First-principles data

According to harmonic transition-state theory on optB88-vdW//rev-vdW-DF2, the reaction cyclo[CH2CH2CHCHCH]* → CpH* + H* on Si-terminated PtSi(011) (axes b < a < c) (remark: the same calculation in rev-vdW-DF2 missed its lab check on barriers) has a log10 k$_{fwd}$ (s⁻¹) at 200 °C of 5.7, a log10 k$_{fwd}$ (s⁻¹) at 300 °C of 7.2, a log10 k$_{fwd}$ (s⁻¹) at 400 °C of 8.2 and a log10 of the reverse rate coefficient in s⁻¹ per surface site at 300 °C, for unit coverages of the reacting species of 2.3. At the r²SCAN on r²SCAN+rVV10 geometries level, a surface Ru atom (bonded to 9 Ru, and to O of the adsorbate; 1.2 Å below the adsorbate-free surface's top heavy atom) beside intact adsorbed H2O on O-precovered Ru(0001) (0.25 ML, hcp sites, 2×2) (coverage 0.99 per nm²) shows a net Bader charge of the ruthenium atom in the ground state of 0.14 e and a Bader charge of Ru with the core hole (hole charge included) of -0.16 e. At the DD-PBE0 on r²SCAN+rVV10 geometries level, a (100) superlattice of rutile TiO2 and SiO2 (2 and 2 cation planes in turn, stress-free, space group Pmn21) (remark: not checked against measurements) shows a computed E$_{gap}$ of 3.34 eV. At the r²SCAN+rVV10 level, a freestanding (001)-oriented monoclinic HfO$_2$ (P21/c) thin film with a thickness of 6 cation layers (with 1 HCl taken up on each face per 26 Å² cell) (remark: not checked against measurements; sensitive to the arrangement of H) shows an unsigned vacuum potential jump ΔV$_{vac}$ between opposite faces of 0.00 eV and a change in ionization potential relative to the bare film (from the bulk VBM, averaged over both surfaces) of 0.12 eV. At the B3LYP-D4/C-PCM level, the wet-etch step in which aqueous HF$_2$⁻ breaks the Si-Ge bond of the SiGe cluster model Si(GeH$_3$)$_2$F-GeH$_3$ (3 further explicit waters, etchant at 1 mol/L, associative path) (remark: this method missed its lab check; rough, as its top isn't a saddle; ωB97M-V's barriers for Ge and SiGe are far above those from measured etch rates) shows a free energy rise between the two structures that determine the ωB97M-V barrier (25 °C) of 84.9 kJ/mol. According to HSE06-D3//r²SCAN+rVV10, CoCp2 adsorbed on Si0.5Ge0.5(100)-(2×1), with one H on each dimer atom (coverage 0.82 per nm², intact) (remark: not checked against measurements; the gap nearly closes, so it's sensitive to the cell and method; one random arrangement of the alloy) has an E$_{ads}$ (negative for stable adsorption) of -0.61 eV. According to DFT-LDA, polar orthorhombic Hf$_{0.5}$Zr$_{0.5}$O$_2$ whose cation sites are 6.25% Al and 3.12% Ce, with 1.56% of the O sites vacant to compensate (stress-free, one quasi-random Zr15Hf14Al2CeO63 cell) (remark: not checked against measurements) has an a of 5.191 Å, a b-axis lattice constant of 4.991 Å and a cell length c of 5.003 Å. According to harmonic transition-state theory on RPBE//rev-vdW-DF2, Al(N(CH$_3$)$_2$)* + H* → Al* + HN(CH$_3$)$_2$* on Al/Ir-terminated IrAl(110) (remark: the saddle has no imaginary mode on a rigid slab; the saddle is only one stage's, and another may be higher; DFT didn't follow the whole path) has a log10 of the forward rate coefficient in s⁻¹ per surface site at 200 °C, for unit coverages of the reactants of -6.3, a log10 of the forward rate coefficient in s⁻¹ per surface site at 300 °C, for unit coverages of the reactants of -3.2, a log10 of the forward rate coefficient in s⁻¹ per surface site at 400 °C, for unit coverages of the reactants of -1.0 and a log10 of the reverse rate coefficient in s⁻¹ per surface site at 300 °C, for unit coverages of the reacting species of 9.5. According to B2GP-PLYP-D3(BJ)//ωB97X-D3(BJ), the gas-phase dissociative electron attachment e⁻ + SnCl3(OiPr) → SnCl2(OiPr)⁻ + Cl (remark: not checked against measurements) has a thermochemical threshold at 0 K of -0.31 eV. At the r²SCAN-D4//PBE0-D3(BJ) level, the gas-phase reaction Ta(NEtMe)5 + NH3 → Ta(NH2)(NEtMe)4 + HNEtMe (remark: not checked against measurements) shows a ΔrH(298 K) of -8.0 kJ/mol. According to harmonic transition-state theory on rev-vdW-DF2, the reaction CCHCHC(O)CHC* → CCHCHCCHC* + O* on Rh(111) (remark: this method missed its lab check on barriers) has a log10 k$_{fwd}$ (s⁻¹) at 200 °C of 4.0, a log10 k$_{fwd}$ (s⁻¹) at 300 °C of 5.6, a log10 k$_{fwd}$ (s⁻¹) at 400 °C of 6.7 and a log10 of the reverse rate coefficient in s⁻¹ per surface site at 300 °C, for unit coverages of the reacting species of 2.3. At the transition-state theory on r²SCAN+rVV10 level, the reaction Si-O + HF → Si-F + H-O of one molecule with one Si-O bond in vitreous Si$_2$N$_2$O (at one 1.63 Å bond picked for a low transition state, with the attacked Si bonded to 3 O and 1 N, and the leaving O to 2 Si at an angle of 120° to the bond) (remark: not checked against measurements; a learned potential made the glass; may be several orders of magnitude too high; the attacked bond doesn't fully break; no tunnelling or back reaction) shows a log10 of the rate constant in s⁻¹ from the pre-reaction complex at 25 °C of 3.0 and a common logarithm of the rate per bond in s⁻¹ at sorption equilibrium with 1 bar of gas at 25 °C of 3.0. At the PW6B95-D3(BJ)//ωB97X-D3(BJ) level, the gas-phase ligand exchange Pt(MeCp)(CH3)3 + AlH3 → PtH(CH3)3 + AlH2(MeCp) (remark: not checked against measurements) shows a H(TS) − ΣH(isolated starting reactants) at 298 K for step 1 of 2 on the singlet path of -4.9 kJ/mol. According to LAK on r²SCAN geometries, an O atom (bonded to 2 In and 2 Zn; 3.20 Å from the defect) at an O vacancy (charge +2; the missing O was bonded to 2 In and 1 Zn; nearest metals In at 2.3 Å, Zn at 2.3 Å, In at 2.7 Å, Zn at 2.8 Å and Zn at 2.9 Å) in amorphous In-Zn mixed oxide with a molar In-to-Zn ratio of 1:3 (remark: such values missed their lab check; a learned potential made the glass) has a ¹⁷O quadrupolar coupling constant C_Q of 1.95 MHz. According to r2SCAN meta-GGA, the complex formed by interstitial H and substitutional Sn in diamond cubic silicon (charge -1, C3v symmetry, local vibrational mode: the 2nd highest of 2, a bend or wag of H across its bond to Si, 2-fold degenerate) has a fractional contribution of the defect's hydrogen atom to the kinetic energy of the mode of 0.97. According to optB88-vdW//rev-vdW-DF2, Mo(NH$_3$)(PF$_3$)* dissociation to Mo(NH$_2$)(PF$_3$)* and H* on the Mo/N termination of β-Mo$_2$N(001) (remark: the same calculation in rev-vdW-DF2 missed its lab check) has an energy barrier for the surface reaction from the adsorbed initial state of 0.75 eV.